PBEsol on HSE06 geometries gives N on O's site next to a vacancy of Mg in MgO (Fm-3m) (charge 0, spin 1/2, about Cs symmetry, nucleus: Mg with 5 O at 2.00 to 2.15 Å, 2.55 Å from the atom with the most spin) (remark: this charge is never the stable one; the isotropic part lacks core polarization) an isotropic hyperfine constant a(²⁵Mg) of -0.03 MHz and a ²⁵Mg axial hyperfine parameter b (A∥ = a + 2b) of -0.33 MHz.

hybrid DFT (HSE06) predicts that a Ta substitutional on Hf neighboring a Mg substitutional on Hf in ordered Hf0.5Zr0.5O2 (Pc) (polar orthorhombic phase, Hf and Zr in alternate (001) planes, charge 0, spin 1/2, about C1 symmetry, nucleus: Mg with 6 O at 2.08 to 2.29 Å, part of the defect, 2.1 Å from the atom with the most spin) (remark: the isotropic part lacks core polarization) has an isotropic hyperfine constant a(²⁵Mg) of 2.76 MHz and a ²⁵Mg axial hyperfine parameter b (A∥ = a + 2b) of -0.25 MHz.

DD-PBE0 on HSE06 geometries gives a Mg substitutional on Si neighboring a Mg substitutional on Si in 4H-SiC (P63mc) (4H polytype, charge 0, spin 2, on the hexagonal site of Si and the quasi-cubic site of Si, about C1 symmetry, nucleus: Mg with 4 C at 2.05 to 2.15 Å, part of the defect, 2.09 Å from the atom with the most spin) (remark: a state with opposed spins is lower; the ground state is unsure; the isotropic part lacks core polarization) an isotropic hyperfine constant a(²⁵Mg) of 2.77 MHz and a ²⁵Mg axial hyperfine parameter b (A∥ = a + 2b) of -0.63 MHz.

DD-PBE0 on HSE06 geometries predicts that a Mg substitutional on Si neighboring a Ge substitutional on Si in alpha-quartz SiO2 (charge -1, spin 1/2, about C1 symmetry, nucleus: Mg with 4 O at 1.83 to 1.97 Å, part of the defect, 1.97 Å from the atom with the most spin) (remark: HSE06, which gave the structure, may spread the hole too far; the isotropic part lacks core polarization) has an isotropic hyperfine constant a(²⁵Mg) of 3.96 MHz and a ²⁵Mg axial hyperfine parameter b (A∥ = a + 2b) of 0.11 MHz.

hybrid DFT (HSE06) predicts that a N substitutional on O neighboring a Mg substitutional on Zr in monoclinic ZrO2 (P21/c) (charge +2, spin 1/2, on the O site with 3 Zr at a mean 2.09 Å, about C1 symmetry, nucleus: Mg with 4 O at 1.94 to 2.03 Å and 1 N at 2.03 Å, part of the defect, 2.03 Å from the atom with the most spin) (remark: the isotropic part lacks core polarization) has an isotropic hyperfine constant a(²⁵Mg) of -11.7 MHz and a ²⁵Mg axial hyperfine parameter b (A∥ = a + 2b) of -1.48 MHz.

PBEsol on HSE06 geometries gives a Mg substitutional on Al neighboring a Hf substitutional on Al in α-Al2O3 (R-3c) (charge -1, spin 1/2, about C3 symmetry, nucleus: Mg with 6 O at 1.96 to 2.13 Å, part of the defect, 2.78 Å from the atom with the most spin) (remark: the isotropic part lacks core polarization) an isotropic hyperfine constant a(²⁵Mg) of -1.94 MHz and a ²⁵Mg axial hyperfine parameter b (A∥ = a + 2b) of -0.35 MHz.